{"compound": "Br/Si(100)-(2×1) (two Br per dimer, one on each atom)", "system": "one impact of a neutral 25 eV Ar atom, incident along the normal, aimed at a point 0.1 Å from the middle of the widest gap between the top atoms, on a line that passes 1.90 Å from Si 1.2 Å below the top and 0.15 Å from Si 2.5 Å below the top, slab at 0 K", "method": "r²SCAN molecular dynamics", "remark": "the slab is thin for this impact; one trajectory, not a mean", "final KE of the retained atoms (t = 574 fs) [eV]": 2.75, "ΔPE at the last time step (574 fs) [eV]": 13.27, "energy dissipated by the damping representing the surrounding solid by the end of the 574 fs run [eV]": 8.92}
{"compound": "rearranged form of amorphous Al2O3 with F", "system": "one impact of a neutral 25 eV Ar atom, incident along the normal, on a line that passes 1.32 Å from F 0.7 Å above the top and 1.45 Å from Al 0.5 Å below the top, slab at 0 K", "method": "r²SCAN molecular dynamics", "remark": "one trajectory, not a mean; a learned potential made the glass", "final KE of the retained atoms (t = 227 fs) [eV]": 7.41, "ΔPE at the last time step (227 fs) [eV]": 7.80, "energy dissipated by the damping representing the surrounding solid by the end of the 227 fs run [eV]": 6.07}
{"compound": "initially bare TiN(100), after 2.8 exchanges per nm² of N for 3 Cl", "system": "one impact of a neutral 25 eV Ar atom, incident along the normal, aimed at a point 0.1 Å from the highest Ti atom, on a line that passes 0.10 Å from Ti at the top and 0.09 Å from N 1.9 Å below the top, slab at 0 K", "method": "r²SCAN molecular dynamics", "remark": "one trajectory, not a mean", "final KE of the retained atoms (t = 264 fs) [eV]": 7.45, "ΔPE at the last time step (264 fs) [eV]": 9.91, "energy dissipated by the damping representing the surrounding solid by the end of the 264 fs run [eV]": 4.58}
{"compound": "reorganized amorphous Si₃N₄ network with fluorine and NH present", "system": "one impact of a neutral 50 eV Ar atom, incident at 55° from the normal, on a line that passes 0.90 Å from H 0.7 Å above the top and 0.89 Å from N at the top, slab at 0 K", "method": "r²SCAN molecular dynamics", "remark": "one trajectory, not a mean; a learned potential made the glass", "final KE of the retained atoms (t = 310 fs) [eV]": 7.64, "ΔPE at the last time step (310 fs) [eV]": 14.87, "energy dissipated by the damping representing the surrounding solid by the end of the 310 fs run [eV]": 17.99}